Computed values

crystal; space group; functional; twist of the spin spiral, by the generalised Bloch theorem [° per nm]
SrMnGe; Amm2; LDA; 0